Simulation summary

## bare GaN(10-10), surface Ga atom (bonded to 3 N, and to As of the adsorbate; 0.1 Å below the adsorbate-free surface's top heavy atom) beside intact adsorbed AsH3, coverage 1.01 per nm²
HSE06 ΔSCF on r2SCAN+rVV10 geometries results
remark: its lab check passed, but had no case like this; its calibration, in a metal, may not carry over
Ga 2p3/2 core-level binding energy (CLBE, from the surface's pre-adsorption vacuum level, aligned to one measured peak): 1121.97 eV

## bare β-Ga2O3(010), surface Ga atom (bonded to 4 O, and to Cl of the adsorbate; 0.3 Å below the adsorbate-free surface's top heavy atom) beside intact adsorbed MoO2Cl2, coverage 0.73 per nm²
PBEsol ΔSCF on r2SCAN+rVV10 geometries results
remark: its lab check passed, but had no case like this; the surface is metastable, as it has a lower form; its calibration, in a metal, may not carry over; at best metastable, as a reacted form is lower
Ga 2p3/2 core-level binding energy (CLBE, from the surface's pre-adsorption vacuum level, aligned to one measured peak): 1122.88 eV

## amorphous InGaZnO<sub>4</sub> with 6.9 OH groups/nm², surface Ga atom (bonded to 3 O, and to N of the adsorbate; 1.2 Å below the adsorbate-free surface's top heavy atom) beside intact adsorbed Ga(NMe2)3, areal coverage of 0.86 per square nanometer
r2SCAN ΔSCF on r2SCAN+rVV10 geometries results
remark: its lab check passed, but had no case like this; one small patch, and a learned potential made the glass; the surface is metastable, as it has a lower form; its calibration, in a metal, may not carry over; a bond of the surface opens
Ga 2p3/2 core-level binding energy (CLBE, from the surface's pre-adsorption vacuum level, aligned to one measured peak): 1122.20 eV